Relaxed structures from a DFT study of Pd on Sn's site in Zn2SnO4 (P4122)

They can include metastable forms and reference structures, such as a clean host or a free molecule. Learned potentials proposed many of the starting structures, and made any amorphous part.

A periodic cell (O160PdSn39Zn80), relaxed in r2SCAN with forces of up to 0.10 eV/Å left:
280
Lattice="6.133 12.266 -8.6148 6.133 12.266 8.6148 12.266 -6.133 -8.6148" pbc="T T T"
Zn 17.021 6.134 -15.075
O 18.334 7.701 -15.122
O 16.826 3.209 -13.012
O 16.833 6.072 -12.974
O 16.817 9.342 -13.004
Sn 15.332 4.698 -12.926
O 13.833 6.073 -12.87
Zn 18.397 10.89 -12.922
O 13.836 9.34 -12.834
O 19.977 9.33 -12.846
Zn 16.839 7.693 -11.848
O 15.192 4.554 -10.855
Zn 13.642 -0.003 -10.767
Sn 13.699 3.065 -10.771
O 12.326 4.566 -10.823
Zn 13.644 6.135 -10.77
Sn 13.688 9.206 -10.764
Sn 19.831 9.196 -10.774
O 12.31 10.708 -10.805
O 15.187 10.691 -10.85
O 18.458 10.698 -10.823
Zn 19.776 12.265 -10.768
O 12.326 1.564 -10.715
O 15.196 1.577 -10.687
O 12.322 7.699 -10.713
O 15.191 7.717 -10.686
O 18.456 7.698 -10.715
O 18.458 13.832 -10.715
O 21.328 13.843 -10.685
Zn 10.703 4.582 -9.697
Zn 16.838 4.579 -9.696
Zn 10.676 10.749 -9.68
Zn 16.837 10.712 -9.695
O 13.835 0.058 -8.666
O 13.845 2.925 -8.701
O 13.832 6.195 -8.669
O 7.714 9.076 -8.695
O 13.843 9.062 -8.696
O 13.814 12.332 -8.666
O 19.964 12.326 -8.667
O 7.76 12.371 -8.667
O 19.976 15.191 -8.7
Zn 12.299 -4.759 -8.594
O 10.7 0.061 -8.561
Zn 12.267 1.376 -8.615
Sn 15.336 1.435 -8.615
O 10.698 6.199 -8.563
O 16.832 6.193 -8.561
Zn 12.265 7.513 -8.615
Zn 18.399 7.51 -8.614
Sn 9.199 7.575 -8.615
Sn 15.334 7.569 -8.616
O 16.826 12.325 -8.559
O 10.64 12.374 -8.554
Zn 12.231 13.649 -8.627
Zn 18.395 13.642 -8.615
Sn 15.324 13.698 -8.609
Sn 21.466 13.699 -8.614
O 10.688 2.931 -8.533
O 10.684 9.078 -8.53
O 16.821 9.063 -8.53
O 16.815 15.194 -8.531
Zn 13.831 -1.561 -7.535
Zn 7.688 4.575 -7.542
Zn 13.823 4.574 -7.543
Zn 7.719 10.746 -7.539
Zn 13.82 10.713 -7.539
Zn 19.955 10.705 -7.542
Zn 19.956 16.84 -7.543
O 9.331 13.819 -6.596
O 9.339 -4.552 -6.548
Sn 10.831 -3.062 -6.459
Zn 10.889 0.001 -6.46
O 9.34 1.579 -6.546
O 12.207 1.568 -6.515
O 15.475 1.578 -6.544
Sn 10.834 3.068 -6.463
Zn 10.889 6.133 -6.462
Zn 17.022 6.133 -6.46
O 6.075 7.7 -6.515
O 9.344 7.712 -6.545
O 12.208 7.701 -6.515
O 15.474 7.711 -6.545
O 18.341 7.699 -6.514
Sn 4.709 9.206 -6.468
Sn 10.837 9.203 -6.458
Sn 16.968 9.2 -6.46
Zn 10.847 12.271 -6.481
Zn 17.024 12.265 -6.458
O 12.198 13.828 -6.522
O 15.471 13.843 -6.541
O 18.34 13.832 -6.514
O 21.61 13.846 -6.545
Sn 10.819 15.321 -6.479
Sn 16.965 15.333 -6.463
Zn 17.022 18.399 -6.461
O 9.333 -1.576 -6.377
O 12.209 -1.566 -6.409
O 9.336 4.555 -6.379
O 12.208 4.567 -6.408
O 15.472 4.554 -6.378
O 6.085 10.708 -6.418
O 9.338 10.681 -6.369
O 12.195 10.715 -6.419
O 15.47 10.688 -6.378
O 18.344 10.697 -6.4
O 12.196 16.823 -6.42
O 15.468 16.82 -6.38
O 18.34 16.832 -6.408
O 21.607 16.823 -6.382
Zn 7.694 1.555 -5.388
Zn 13.827 1.555 -5.388
Zn 7.696 7.689 -5.39
Zn 13.829 7.689 -5.387
Zn 7.698 13.816 -5.407
Zn 13.816 13.821 -5.393
Zn 19.962 13.816 -5.39
Zn 19.96 19.957 -5.386
O 10.697 -0.06 -4.359
O 4.553 3.196 -4.38
O 10.687 3.208 -4.393
O 16.823 3.208 -4.388
O 4.567 6.069 -4.359
O 10.7 6.072 -4.362
O 16.832 6.073 -4.359
O 10.693 9.34 -4.388
O 16.823 9.338 -4.39
O 10.691 12.213 -4.368
O 16.838 12.201 -4.356
O 10.675 15.458 -4.407
O 16.82 15.473 -4.394
O 10.7 18.332 -4.361
O 16.831 18.339 -4.36
Zn 6.126 -1.372 -4.299
Sn 9.194 -1.433 -4.306
O 7.696 -0.059 -4.251
O 13.832 -0.061 -4.255
Sn 9.198 4.7 -4.309
Sn 15.331 4.699 -4.307
Zn 6.133 4.754 -4.305
Zn 12.266 4.756 -4.307
O 7.698 6.074 -4.254
O 13.832 6.073 -4.254
Sn 9.2 10.829 -4.303
Sn 15.332 10.832 -4.307
Zn 6.135 10.891 -4.311
Zn 12.262 10.9 -4.315
Zn 18.402 10.878 -4.298
O 7.702 12.209 -4.258
O 13.834 12.207 -4.254
O 19.965 12.199 -4.253
Sn 9.196 16.961 -4.308
Zn 12.265 17.014 -4.315
Sn 15.33 16.965 -4.31
Zn 18.399 17.023 -4.308
O 13.828 18.336 -4.257
O 7.712 3.204 -4.225
O 13.845 3.203 -4.224
O 7.71 9.337 -4.223
O 13.842 9.34 -4.227
O 19.989 9.32 -4.205
O 13.842 15.47 -4.226
O 19.979 15.467 -4.226
Zn 4.569 1.552 -3.197
Zn 10.709 1.561 -3.233
Zn 4.579 7.694 -3.238
Zn 10.712 7.691 -3.233
Zn 16.856 7.691 -3.227
Zn 10.708 13.824 -3.233
Zn 16.843 13.826 -3.236
Zn 10.708 19.956 -3.235
Zn 16.84 19.96 -3.233
Zn 7.509 0 -2.151
Sn 7.568 3.068 -2.156
Sn 13.699 3.065 -2.155
O 2.926 4.553 -2.235
O 6.19 4.566 -2.203
O 9.06 4.557 -2.238
O 12.327 4.567 -2.207
O 15.193 4.555 -2.237
Zn 7.51 6.133 -2.153
Zn 13.646 6.134 -2.154
Sn 7.565 9.198 -2.154
Sn 13.698 9.199 -2.156
O 6.193 10.7 -2.208
O 9.058 10.689 -2.234
O 12.325 10.701 -2.211
O 15.193 10.688 -2.238
O 18.469 10.688 -2.192
Zn 7.509 12.266 -2.155
Zn 13.643 12.266 -2.154
Sn 13.697 15.331 -2.156
O 9.058 16.818 -2.239
O 12.321 16.829 -2.213
O 15.189 16.821 -2.24
Zn 13.639 18.397 -2.154
Sn 13.696 21.466 -2.154
O 6.198 1.567 -2.1
O 9.063 1.579 -2.067
O 6.191 7.699 -2.099
O 9.063 7.712 -2.071
O 12.327 7.698 -2.099
O 15.198 7.713 -2.075
O 18.466 7.691 -2.087
Sn 19.844 9.185 -2.131
O 9.06 13.842 -2.071
O 12.323 13.831 -2.1
O 15.195 13.845 -2.072
O 12.323 19.966 -2.098
O 15.19 19.977 -2.071
O 2.934 1.552 -2.013
Zn 4.564 4.576 -1.085
Zn 10.706 4.578 -1.08
Zn 16.84 4.582 -1.08
Zn 10.707 10.712 -1.08
Zn 16.838 10.71 -1.078
Zn 10.704 16.843 -1.079
O 1.599 2.911 -0.062
O 7.703 2.927 -0.086
O 7.702 6.195 -0.053
O 13.842 6.194 -0.055
O 7.712 9.058 -0.084
O 13.85 9.06 -0.087
O 7.699 12.326 -0.053
O 13.833 12.328 -0.054
O 7.711 15.192 -0.088
O 13.844 15.193 -0.086
O 13.832 18.464 -0.053
Pd 3.067 1.494 0.002
Zn 6.134 7.509 0.001
Zn 12.273 7.509 0.001
Sn 9.204 7.567 -0.001
Sn 15.344 7.568 -0.007
Zn 12.266 13.643 0.001
Sn 9.201 13.7 0
Sn 15.334 13.701 -0.002
Zn 12.266 19.778 0.002
O 4.53 2.916 0.066
O 4.567 6.19 0.053
O 10.704 6.194 0.054
O 16.849 6.196 0.055
O 4.557 9.063 0.085
O 10.691 9.063 0.083
O 16.829 9.063 0.086
O 10.7 12.326 0.054
O 10.688 15.196 0.087
O 10.699 18.458 0.054
O 10.688 21.328 0.08
Zn 7.688 4.572 1.07
Zn 7.689 10.706 1.073
Zn 13.82 10.707 1.072
O 6.074 7.698 2.101
O 9.341 7.712 2.069
O 12.207 7.7 2.101
O 9.34 13.842 2.07
O 12.207 13.832 2.101
O 3.202 4.554 2.237
Zn 4.756 6.131 2.153
Sn 4.704 9.201 2.156
Sn 10.835 9.201 2.153
O 6.077 10.702 2.213
O 9.337 10.688 2.236
O 12.207 10.702 2.211
Zn 10.888 12.267 2.157
Sn 10.832 15.33 2.16
O 9.336 16.816 2.24
O 12.206 16.831 2.211
Zn 10.888 18.399 2.155
Zn 7.695 7.688 3.227
Zn 7.695 13.818 3.227
O 10.688 9.34 4.222
Sn 9.196 10.83 4.306
Zn 6.135 10.899 4.319
O 10.694 12.212 4.263
Sn 9.201 16.959 4.309
O 7.706 9.337 4.39
O 7.706 12.213 4.372
O 6.204 10.713 6.423
O 9.061 10.68 6.373
Zn 7.553 12.268 6.488

A periodic cell (O160PdSn39Zn80, charge -1, atomic moments summing to 0.9 μB), relaxed in r2SCAN:
280
Lattice="6.133 12.266 -8.6148 6.133 12.266 8.6148 12.266 -6.133 -8.6148" pbc="T T T"
Zn 17.034 6.137 -15.074
O 18.342 7.699 -15.107
O 16.825 3.206 -13.008
O 16.832 6.07 -12.97
O 16.818 9.338 -13.001
Sn 15.333 4.698 -12.924
O 13.832 6.072 -12.87
Zn 18.402 10.888 -12.92
O 13.839 9.334 -12.837
O 19.965 9.348 -12.825
Zn 16.842 7.692 -11.847
O 15.19 4.554 -10.852
O 15.185 10.687 -10.852
Zn 13.644 -0.017 -10.764
Sn 13.699 3.059 -10.771
O 12.326 4.562 -10.822
Zn 13.642 6.131 -10.769
Sn 13.688 9.201 -10.765
Sn 19.827 9.2 -10.764
O 12.311 10.696 -10.817
O 18.453 10.703 -10.812
Zn 19.774 12.267 -10.765
O 12.327 1.56 -10.715
O 15.196 1.578 -10.687
O 12.322 7.694 -10.715
O 15.189 7.713 -10.685
O 18.452 7.699 -10.706
O 18.457 13.836 -10.714
O 21.329 13.848 -10.684
Zn 10.705 4.579 -9.695
Zn 16.835 4.574 -9.692
Zn 16.831 10.714 -9.695
Zn 10.68 10.752 -9.674
O 13.833 0.054 -8.663
O 13.844 2.922 -8.7
O 13.828 6.193 -8.668
O 7.714 9.067 -8.697
O 13.84 9.062 -8.695
O 7.735 12.326 -8.69
O 13.812 12.33 -8.672
O 19.964 12.333 -8.664
O 19.976 15.196 -8.699
Zn 12.335 -4.76 -8.595
O 10.704 0.057 -8.562
Zn 12.272 1.369 -8.613
Sn 15.334 1.424 -8.617
O 10.699 6.194 -8.562
O 16.827 6.192 -8.56
Zn 12.261 7.516 -8.612
Zn 18.397 7.51 -8.61
Sn 9.201 7.575 -8.615
Sn 15.329 7.569 -8.615
O 16.82 12.33 -8.562
Zn 12.202 13.643 -8.623
Zn 18.391 13.644 -8.617
Sn 15.312 13.7 -8.61
Sn 21.468 13.704 -8.615
O 10.691 2.929 -8.531
O 10.688 9.066 -8.528
O 16.815 9.064 -8.532
O 10.667 12.329 -8.533
O 16.814 15.193 -8.534
Zn 13.834 -1.59 -7.548
Zn 7.69 4.574 -7.545
Zn 13.82 4.57 -7.545
Zn 7.718 10.75 -7.545
Zn 13.804 10.719 -7.535
Zn 19.953 10.709 -7.539
Zn 19.959 16.841 -7.54
O 9.343 -4.556 -6.544
Sn 10.842 -3.067 -6.458
Zn 10.892 -0.004 -6.461
O 9.341 1.575 -6.546
O 12.207 1.566 -6.513
O 15.47 1.576 -6.545
Sn 10.833 3.065 -6.461
Zn 10.887 6.134 -6.46
Zn 17.024 6.133 -6.461
O 6.077 7.701 -6.516
O 9.344 7.703 -6.542
O 12.205 7.7 -6.512
O 15.469 7.71 -6.546
O 18.337 7.702 -6.515
Sn 4.71 9.207 -6.467
Sn 10.831 9.205 -6.456
Sn 16.963 9.202 -6.462
Zn 10.823 12.287 -6.473
Zn 17.019 12.267 -6.46
O 12.218 13.826 -6.512
O 15.474 13.841 -6.541
O 18.34 13.835 -6.517
O 21.61 13.852 -6.547
Sn 10.803 15.297 -6.457
Sn 16.963 15.332 -6.466
Zn 17.019 18.395 -6.46
O 9.339 -1.58 -6.377
O 12.211 -1.563 -6.405
O 9.337 4.552 -6.377
O 12.206 4.566 -6.408
O 15.466 4.55 -6.38
O 6.085 10.702 -6.409
O 9.326 10.666 -6.354
O 12.193 10.711 -6.403
O 15.463 10.688 -6.377
O 18.333 10.705 -6.415
O 9.389 13.814 -6.377
O 12.189 16.814 -6.406
O 15.466 16.818 -6.378
O 18.34 16.831 -6.409
O 21.606 16.822 -6.378
Zn 7.692 1.551 -5.39
Zn 13.828 1.551 -5.388
Zn 7.697 7.687 -5.389
Zn 13.826 7.69 -5.387
Zn 7.712 13.818 -5.386
Zn 13.816 13.817 -5.39
Zn 19.962 13.82 -5.392
Zn 19.964 19.953 -5.392
O 10.699 -0.062 -4.357
O 4.564 3.215 -4.403
O 10.688 3.204 -4.39
O 16.822 3.208 -4.391
O 4.565 6.077 -4.368
O 10.696 6.067 -4.358
O 16.825 6.075 -4.368
O 10.688 9.327 -4.383
O 16.816 9.335 -4.395
O 16.84 12.201 -4.359
O 10.707 15.497 -4.364
O 16.825 15.471 -4.393
O 10.696 18.345 -4.356
O 16.831 18.335 -4.36
Zn 6.13 -1.379 -4.306
Sn 9.198 -1.436 -4.307
O 7.699 -0.064 -4.256
Sn 9.193 4.695 -4.307
Sn 15.331 4.7 -4.31
Zn 6.126 4.754 -4.305
Zn 12.264 4.756 -4.306
O 7.695 6.07 -4.253
O 13.829 6.072 -4.255
Sn 9.2 10.829 -4.291
Sn 15.336 10.83 -4.304
Zn 6.136 10.886 -4.307
Zn 12.268 10.894 -4.312
Zn 18.407 10.879 -4.302
O 10.709 12.184 -4.318
O 19.968 12.214 -4.256
Sn 9.199 16.964 -4.301
Zn 12.26 17.012 -4.312
Sn 15.329 16.962 -4.308
Zn 18.399 17.021 -4.308
O 13.828 18.333 -4.256
O 13.832 -0.055 -4.245
O 7.71 3.199 -4.227
O 13.844 3.204 -4.224
O 7.711 9.327 -4.216
O 13.843 9.336 -4.222
O 19.957 9.362 -4.246
O 7.692 12.196 -4.23
O 13.841 12.205 -4.246
O 13.851 15.464 -4.22
O 19.977 15.47 -4.226
Zn 4.554 1.552 -3.229
Zn 10.704 1.556 -3.227
Zn 4.577 7.69 -3.235
Zn 10.71 7.687 -3.228
Zn 16.858 7.69 -3.229
Zn 10.708 13.831 -3.243
Zn 16.846 13.823 -3.237
Zn 10.714 19.961 -3.234
Zn 16.839 19.96 -3.235
Zn 7.496 -0.004 -2.15
O 2.879 1.551 -2.231
Sn 7.553 3.06 -2.155
Sn 13.702 3.067 -2.154
O 2.93 4.563 -2.244
O 6.182 4.562 -2.203
O 9.055 4.55 -2.238
O 12.327 4.568 -2.206
O 15.199 4.555 -2.238
Zn 13.65 6.133 -2.152
Sn 7.562 9.191 -2.15
Sn 13.705 9.195 -2.152
Sn 19.861 9.165 -2.151
O 6.188 10.692 -2.199
O 9.057 10.675 -2.221
O 12.334 10.693 -2.199
O 15.202 10.683 -2.233
O 18.475 10.683 -2.205
Zn 13.643 12.263 -2.154
Sn 13.699 15.33 -2.153
O 9.054 16.829 -2.227
O 12.332 16.837 -2.199
O 15.195 16.82 -2.237
Zn 13.644 18.402 -2.155
Sn 13.703 21.473 -2.154
O 6.187 1.559 -2.116
O 9.057 1.576 -2.07
Zn 7.5 6.121 -2.148
O 6.189 7.692 -2.096
O 9.058 7.7 -2.068
O 12.328 7.694 -2.098
O 15.197 7.706 -2.073
O 18.448 7.693 -2.096
Zn 7.505 12.262 -2.149
O 9.059 13.847 -2.067
O 12.326 13.831 -2.098
O 15.2 13.844 -2.071
O 12.328 19.97 -2.099
O 15.193 19.971 -2.072
Zn 4.552 4.538 -1.061
Zn 10.702 4.573 -1.084
Zn 16.86 4.59 -1.081
Zn 10.71 10.707 -1.08
Zn 16.863 10.698 -1.076
Zn 10.706 16.846 -1.083
O 1.573 2.918 -0.086
O 7.707 2.931 -0.089
O 13.848 6.192 -0.053
O 7.708 9.049 -0.08
O 13.853 9.052 -0.082
O 7.697 12.324 -0.052
O 13.837 12.323 -0.055
O 7.708 15.194 -0.08
O 13.85 15.192 -0.084
O 13.836 18.462 -0.052
Pd 3.067 1.464 0.004
O 7.7 6.185 -0.048
Zn 6.132 7.499 0.004
Zn 12.277 7.502 0.001
Sn 9.202 7.558 -0.001
Sn 15.356 7.565 -0.005
Zn 12.268 13.64 -0.003
Sn 9.2 13.699 0
Sn 15.338 13.696 -0.003
Zn 12.271 19.781 -0.001
O 4.558 2.916 0.093
O 4.566 6.184 0.05
O 10.705 6.187 0.053
O 16.855 6.196 0.062
O 4.552 9.057 0.082
O 10.691 9.053 0.08
O 16.827 9.065 0.093
O 10.7 12.324 0.053
O 10.689 15.196 0.08
O 10.702 18.464 0.05
O 10.689 21.333 0.079
Zn 7.671 4.562 1.079
Zn 7.684 10.702 1.071
Zn 13.827 10.701 1.069
O 6.068 7.688 2.101
O 9.343 7.703 2.068
O 12.209 7.693 2.098
Sn 10.837 9.197 2.148
O 9.34 13.847 2.067
O 12.21 13.834 2.092
Sn 10.834 15.335 2.15
O 3.197 4.559 2.248
Zn 4.747 6.113 2.151
Sn 4.699 9.193 2.154
O 6.068 10.694 2.201
O 9.338 10.676 2.222
O 12.212 10.695 2.199
Zn 10.891 12.265 2.151
O 9.339 16.829 2.229
O 12.21 16.835 2.201
Zn 10.891 18.402 2.152
Zn 7.692 7.684 3.224
Zn 7.693 13.831 3.242
O 10.688 9.33 4.214
O 10.706 12.195 4.232
Sn 9.197 10.83 4.293
Zn 6.131 10.896 4.315
O 7.69 12.187 4.322
Sn 9.197 16.963 4.304
O 7.711 9.326 4.386
O 6.208 10.713 6.405
O 9.075 10.668 6.357
Zn 7.581 12.289 6.477

A periodic cell (O160PdSn39Zn80, charge +1, atomic moments summing to 0.9 μB), relaxed in r2SCAN:
280
Lattice="6.133 12.266 -8.6148 6.133 12.266 8.6148 12.266 -6.133 -8.6148" pbc="T T T"
Zn 17.012 6.13 -15.077
O 18.337 7.697 -15.146
O 16.828 3.212 -13.011
O 16.833 6.076 -12.983
O 16.821 9.339 -13.005
Sn 15.331 4.7 -12.925
O 13.833 6.078 -12.87
Zn 18.396 10.893 -12.921
O 13.837 9.343 -12.835
O 19.977 9.331 -12.847
Zn 16.839 7.691 -11.846
O 15.194 4.558 -10.855
O 15.189 10.692 -10.851
Zn 13.644 0.001 -10.768
Sn 13.7 3.068 -10.771
O 12.326 4.568 -10.824
Zn 13.645 6.135 -10.77
Sn 13.69 9.204 -10.764
Sn 19.83 9.195 -10.773
O 12.315 10.709 -10.806
O 18.459 10.698 -10.826
Zn 19.776 12.265 -10.768
O 12.328 1.566 -10.715
O 15.196 1.579 -10.687
O 12.322 7.7 -10.711
O 15.191 7.717 -10.686
O 18.456 7.695 -10.715
O 18.458 13.831 -10.714
O 21.327 13.842 -10.686
Zn 10.704 4.583 -9.698
Zn 16.84 4.58 -9.698
Zn 10.685 10.74 -9.687
Zn 16.84 10.709 -9.696
O 13.836 0.06 -8.667
O 13.844 2.928 -8.699
O 13.832 6.194 -8.669
O 7.715 9.084 -8.693
O 13.842 9.062 -8.694
O 13.814 12.332 -8.666
O 19.964 12.324 -8.668
O 7.757 12.391 -8.66
O 19.975 15.191 -8.698
Zn 12.285 -4.732 -8.6
O 10.7 0.061 -8.562
Zn 12.267 1.379 -8.615
Sn 15.336 1.436 -8.616
O 10.697 6.2 -8.562
O 16.833 6.193 -8.561
Zn 12.265 7.511 -8.615
Zn 18.399 7.51 -8.614
Sn 9.199 7.58 -8.615
Sn 15.334 7.568 -8.616
O 16.828 12.322 -8.559
O 10.641 12.389 -8.561
Zn 18.396 13.641 -8.615
Zn 12.248 13.661 -8.624
Sn 15.327 13.696 -8.61
Sn 21.466 13.698 -8.615
O 10.688 2.932 -8.533
O 10.686 9.082 -8.532
O 16.824 9.062 -8.531
O 16.814 15.195 -8.531
Zn 13.831 -1.543 -7.524
Zn 7.687 4.576 -7.542
Zn 13.823 4.576 -7.541
Zn 7.711 10.742 -7.535
Zn 13.822 10.71 -7.537
Zn 19.953 10.703 -7.543
Zn 19.953 16.838 -7.543
O 9.331 13.817 -6.593
O 9.342 -4.551 -6.549
Sn 10.829 -3.058 -6.46
Zn 10.888 0.005 -6.461
O 9.34 1.581 -6.546
O 12.206 1.57 -6.516
O 15.476 1.578 -6.544
Sn 10.833 3.072 -6.462
Zn 10.888 6.135 -6.463
Zn 17.023 6.134 -6.461
O 6.074 7.7 -6.518
O 9.343 7.718 -6.545
O 12.21 7.701 -6.518
O 15.476 7.71 -6.544
O 18.343 7.698 -6.512
Sn 4.708 9.206 -6.469
Sn 10.839 9.201 -6.463
Sn 16.968 9.199 -6.46
Zn 10.838 12.264 -6.47
Zn 17.026 12.264 -6.457
O 12.194 13.817 -6.54
O 15.469 13.843 -6.542
O 18.338 13.832 -6.516
O 21.61 13.846 -6.545
Sn 10.815 15.326 -6.475
Sn 16.965 15.335 -6.462
Zn 17.023 18.401 -6.461
O 9.334 -1.574 -6.38
O 12.207 -1.564 -6.408
O 9.335 4.559 -6.378
O 12.207 4.572 -6.408
O 15.473 4.557 -6.377
O 6.082 10.71 -6.42
O 9.343 10.693 -6.376
O 12.193 10.718 -6.421
O 15.472 10.688 -6.377
O 18.344 10.696 -6.399
O 12.194 16.819 -6.423
O 15.468 16.822 -6.379
O 18.339 16.834 -6.408
O 21.607 16.824 -6.382
Zn 7.695 1.555 -5.392
Zn 13.827 1.558 -5.39
Zn 7.693 7.688 -5.392
Zn 13.831 7.688 -5.389
Zn 7.69 13.82 -5.403
Zn 13.819 13.821 -5.395
Zn 19.961 13.817 -5.39
Zn 19.959 19.959 -5.388
O 10.697 -0.057 -4.361
O 4.555 3.197 -4.38
O 10.689 3.209 -4.391
O 16.826 3.209 -4.387
O 4.568 6.073 -4.36
O 10.699 6.077 -4.363
O 16.836 6.077 -4.356
O 10.692 9.345 -4.392
O 16.827 9.338 -4.386
O 10.694 12.216 -4.374
O 16.838 12.203 -4.355
O 10.674 15.455 -4.409
O 16.82 15.475 -4.392
O 10.701 18.334 -4.363
O 16.831 18.343 -4.362
Zn 6.127 -1.371 -4.301
Sn 9.198 -1.432 -4.31
O 13.831 -0.058 -4.255
Sn 9.197 4.701 -4.307
Sn 15.334 4.702 -4.308
Zn 6.133 4.756 -4.306
Zn 12.267 4.759 -4.307
O 7.698 6.076 -4.252
O 13.834 6.076 -4.253
Sn 9.197 10.833 -4.302
Sn 15.333 10.835 -4.308
Zn 6.135 10.892 -4.311
Zn 12.266 10.898 -4.314
Zn 18.402 10.88 -4.299
O 7.702 12.213 -4.262
O 13.831 12.211 -4.257
O 19.965 12.201 -4.25
Sn 9.195 16.964 -4.306
Zn 12.265 17.017 -4.314
Sn 15.329 16.968 -4.31
Zn 18.398 17.026 -4.308
O 13.827 18.34 -4.256
O 7.697 -0.055 -4.246
O 7.708 3.202 -4.224
O 13.845 3.206 -4.225
O 7.711 9.338 -4.228
O 13.843 9.341 -4.229
O 13.837 15.47 -4.231
O 19.978 15.469 -4.228
Zn 4.573 1.555 -3.204
Zn 10.711 1.563 -3.233
Zn 4.579 7.697 -3.237
Zn 10.713 7.695 -3.234
Zn 16.854 7.692 -3.225
Zn 10.707 13.824 -3.227
Zn 16.845 13.828 -3.235
Zn 10.707 19.957 -3.234
Zn 16.842 19.959 -3.232
Zn 7.518 -0.004 -2.151
Sn 7.569 3.069 -2.155
Sn 13.699 3.064 -2.154
O 2.929 4.553 -2.234
O 6.192 4.565 -2.203
O 9.061 4.558 -2.235
O 12.328 4.567 -2.208
O 15.194 4.556 -2.236
Zn 7.512 6.135 -2.153
Zn 13.645 6.133 -2.154
Sn 7.567 9.201 -2.157
Sn 13.699 9.201 -2.157
O 6.194 10.701 -2.212
O 9.061 10.692 -2.235
O 12.326 10.702 -2.212
O 15.194 10.691 -2.238
O 18.472 10.685 -2.19
Zn 7.511 12.266 -2.155
Zn 13.645 12.268 -2.155
Sn 13.697 15.331 -2.157
O 9.058 16.817 -2.238
O 12.322 16.831 -2.214
O 15.188 16.824 -2.24
Zn 13.641 18.398 -2.153
O 6.192 1.56 -2.078
O 9.059 1.579 -2.066
O 6.193 7.7 -2.099
O 9.064 7.715 -2.072
O 12.327 7.699 -2.098
O 15.2 7.715 -2.074
O 18.471 7.685 -2.07
Sn 19.85 9.192 -2.134
O 9.06 13.841 -2.071
O 12.323 13.831 -2.101
O 15.194 13.846 -2.074
O 12.322 19.966 -2.097
O 15.191 19.984 -2.07
Sn 13.694 21.467 -2.149
O 2.935 1.551 -2.012
Zn 4.568 4.587 -1.09
Zn 10.71 4.579 -1.08
Zn 16.841 4.582 -1.083
Zn 10.71 10.713 -1.08
Zn 16.839 10.715 -1.082
Zn 10.706 16.843 -1.08
O 1.608 2.913 -0.058
O 7.696 2.923 -0.081
O 7.702 6.194 -0.053
O 13.84 6.192 -0.055
O 7.711 9.06 -0.085
O 13.85 9.062 -0.086
O 7.698 12.326 -0.054
O 13.832 12.327 -0.055
O 7.709 15.192 -0.086
O 13.841 15.195 -0.085
O 13.833 18.466 -0.053
Pd 3.067 1.499 0.005
Zn 6.135 7.51 0.001
Zn 12.271 7.509 0.001
Sn 9.204 7.568 -0.002
Sn 15.341 7.566 -0.006
Zn 12.265 13.644 0
Sn 9.2 13.699 -0.001
Sn 15.332 13.702 -0.003
Zn 12.265 19.778 0
O 4.526 2.913 0.063
O 4.568 6.191 0.055
O 10.704 6.193 0.054
O 16.853 6.202 0.052
O 4.56 9.064 0.083
O 10.692 9.065 0.084
O 16.835 9.062 0.082
O 10.701 12.326 0.054
O 10.688 15.195 0.085
O 10.7 18.457 0.055
O 10.689 21.329 0.077
Zn 7.689 4.576 1.074
Zn 7.686 10.707 1.071
Zn 13.817 10.709 1.071
O 6.075 7.699 2.1
O 9.341 7.715 2.07
O 12.208 7.704 2.099
O 9.34 13.841 2.071
O 12.207 13.831 2.1
O 3.203 4.554 2.238
Zn 4.757 6.135 2.154
Sn 4.704 9.203 2.155
Sn 10.834 9.205 2.155
O 6.077 10.703 2.215
O 9.335 10.692 2.237
O 12.206 10.705 2.213
Zn 10.887 12.268 2.157
Sn 10.833 15.331 2.159
O 9.335 16.815 2.24
O 12.205 16.833 2.211
Zn 10.887 18.4 2.155
Zn 7.695 7.691 3.226
Zn 7.696 13.819 3.225
O 10.688 9.342 4.227
Sn 9.198 10.834 4.304
Zn 6.132 10.897 4.317
O 10.694 12.214 4.266
Sn 9.202 16.962 4.308
O 7.708 9.342 4.394
O 7.703 12.217 4.381
O 7.725 15.45 4.414
O 6.209 10.719 6.424
O 9.055 10.695 6.379
Zn 7.562 12.266 6.478
